DFT results

| formula | symmetry | functional | calculated E<sub>gap</sub> [eV] |
|---|---|---|---|
| N1 Sc3 | P6<sub>3</sub>22 | DFT (r2SCAN) | 0.00 |